DFT results

Formula & System & Theory & Remark & Result \\
\hline
adsorbed NH$_3$ on the Co/Si-terminated (110) surface of CoSi$_2$ & 1.21 nm² cell & RPBE//rev-vdW-DF2 & not checked against measurements; at best metastable in rev-vdW-DF2; the program warned about an electronic state & average adsorption energy per adsorbate at a coverage of 6.6 nm⁻² (negative if bound) 0.07 eV \\
AlF adsorbed on Mo(111) & 1.2 nm² cell & optB88-vdW//rev-vdW-DF2 & not checked against measurements; at best metastable in rev-vdW-DF2 & average adsorption energy per adsorbate at a coverage of 12.5 nm⁻² (negative if bound) -2.81 eV \\
an adlayer of CH3 on Si-terminated TiSi(210) (axes b < c < a) & 0.97 nm² cell & optB88-vdW//rev-vdW-DF2 & not checked against measurements & average adsorption energy per adsorbate at a coverage of 1.0 nm⁻² (negative if bound) -1.98 eV \\
NH$_3$* on Al-terminated γ-TiAl(110) & 1.37 nm² cell & r2SCAN+rVV10//rev-vdW-DF2 & not checked against measurements; the program warned about an electronic state; the slab's lower magnetic state isn't used & average adsorption energy per adsorbate at a coverage of 6.6 nm⁻² (negative if bound) -0.47 eV \\
an adlayer of chd on Ru(10-15) & 1.35 nm² cell, chd: 1,3-cyclohexadiene & optB88-vdW//rev-vdW-DF2 & not checked against measurements; at best metastable in rev-vdW-DF2 & average adsorption energy per adsorbate at a coverage of 2.2 nm⁻² (negative if bound) -2.57 eV \\
1,5-cyclooctadiene (cod) adlayer on Pt(111) & 1.69 nm² cell, cod: 1,5-cyclooctadiene & rev-vdW-DF2 & not checked against measurements & average adsorption energy per adsorbate at a coverage of 0.6 nm⁻² (negative if bound) -2.30 eV; average adsorption energy per adsorbate at a coverage of 1.2 nm⁻² (negative if bound) -2.19 eV; average adsorption energy per adsorbate at a coverage of 1.8 nm⁻² (negative if bound) -2.13 eV; average adsorption energy per adsorbate at a coverage of 3.0 nm⁻² (negative if bound) -1.91 eV \\
adsorbed N(CH$_3$)$_3$ on the Al/Rh-terminated (110) surface of RhAl & 1.01 nm² cell & RPBE//rev-vdW-DF2 & not checked against measurements & average adsorption energy per adsorbate at a coverage of 1.0 nm⁻² (negative if bound) -0.12 eV; average adsorption energy per adsorbate at a coverage of 2.0 nm⁻² (negative if bound) 0.02 eV; average adsorption energy per adsorbate at a coverage of 3.0 nm⁻² (negative if bound) 0.34 eV \\
adsorbed C$_6$H$_6$ on the Si/Ti-terminated (0001) surface of Ti$_5$Si$_3$ & 1.44 nm² cell & RPBE//rev-vdW-DF2 & not checked against measurements; the program warned about an electronic state & average adsorption energy per adsorbate at a coverage of 0.7 nm⁻² (negative if bound) -0.39 eV; average adsorption energy per adsorbate at a coverage of 1.4 nm⁻² (negative if bound) -0.34 eV; average adsorption energy per adsorbate at a coverage of 2.1 nm⁻² (negative if bound) -0.25 eV \\